DFT results

Al₂O₃ (amorphous, 7.2 OH/nm²) with the adsorbate from O-H* + Ru(PhEt)(Et-chd) → O-Ru(PhEt)(Et-chd·H)*, reaction Ru(PhEt)(Et-chd·H)* + H2 → Ru(Et-chd·H)(H2)* + PhEt (with further changes of bonds), slab cell with a surface area of 1.11 nm² by r2SCAN+rVV10 (remark: not checked against measurements; one patch of a glass that a learned potential made; other bonds change too; the slab has a lower form) -> E(separated products) − E(separated reactants) 0.01 eV
alpha-cristobalite SiO₂ (101) surface bearing 4.9 F per square nanometre, etch step (*O)SiF3 + *Si-F → *O-*Si + SiF4(g) (SiF4 leaving, with a neighbour's F; once the site has reacted with 2 HF), A = 1.63 nm² per surface cell by ωB97M-V//r2SCAN+rVV10 (remark: r2SCAN+rVV10 missed its lab check on barriers; a lower path may exist) -> energy barrier 3.01 eV, reverse barrier height referenced to the adsorbed products 0.39 eV
intact O₂ molecule in the interstitial space of amorphous In–Ga–Zn oxide (In/Ga/Zn = 4/2/3), at a site beside a void where it rests at charge 0 as a triplet O2 molecule, with O bonded to In at 2.51 Å, In at 2.64 Å, and O bonded to no metal, Fermi level at the conduction band minimum, against O2 gas by HSE06 hybrid DFT (remark: a learned potential made the glass; not checked against measurements, and a related check on crystals missed; without dispersion; one site in one model) -> E_f (q = 0) 1.92 eV, E_f (q = -1) 1.17 eV, E_f (q = -2) 1.00 eV
silicon (100) surface, 2×1 dimer reconstruction, with one hydrogen atom on each dimer atom, reaction Si-H* + MoCp2H2 → Si-MoH2(C5H5)* + CpH (MoCp2H2 = bis(cyclopentadienyl)dihydridomolybdenum), 10 Pa gas pressure, 1.18 nm² cell by transition-state theory on optB88-vdW//r2SCAN+rVV10 (remark: r2SCAN+rVV10 missed its lab check on sticking probabilities; a higher saddle may lie on the way; a lower path may exist; an upper limit; with estimated vibrations) -> lg(r_net / s⁻¹) per site, competing pathways excluded, T = 150 °C -10.9, lg(r_net / s⁻¹) per site, competing pathways excluded, T = 250 °C -8.9, lg(r_net / s⁻¹) per site, competing pathways excluded, T = 350 °C -7.5, lg(r_net / s⁻¹) per site, competing pathways excluded, T = 450 °C -6.5
polar orthorhombic (Pca21) Hf0.5Zr0.5O2 with Y on 3.12% of the cation sites, Ga on 3.12% of the cation sites and compensating vacancies on 1.56% of the O sites, stress-free, one quasi-random Hf15Zr15YGaO63 cell, uniform polarization reversal through the tetragonal structure by r2SCAN+rVV10 -> average relative displacement of anions and cations on polarization reversal 0.515 angstrom, anion effective charge Z_eff averaged over its displacement -1.97 e
Al (space group Fm3̄m, No. 225), interstitial F atom at a coherent twin interface on the (111) plane by PBEsol on rescaled r2SCAN geometries (VASP) (remark: not checked against measurements) -> defect–fault interaction energy at the energetically preferred fault site, negative if attractive -0.027 eV
gas-phase reaction Si3H8 + H2O → SiH(SiH3)2(OH) + H2 by PBE0-D3(BJ) -> magnitude of the imaginary vibrational frequency at the first-order saddle point 1172 cm-1, R_TS(O-H) for bond breaking 1.115 angstrom, R_TS(Si-H) for bond breaking 1.815 angstrom, d(H-H) of the forming bond in the transition state 1.163 angstrom, forming Si-O bond length in the transition state 1.871 angstrom
Pca2₁ HfO₂ with 12.5% Al on cation sites, compensated by vacancies on 3.12% of O sites, no applied stress, one quasirandom Hf₂₈Al₄O₆₂ supercell, single-domain homogeneous reversal, Pbcm-mediated, O crossing from one side of the cation planes to the other by HSE06 on r2SCAN+rVV10 geometries (remark: not checked against measurements; a more distorted form of the stress-free polar phase is lower) -> ferroelectric switching barrier 215.0 meV per formula unit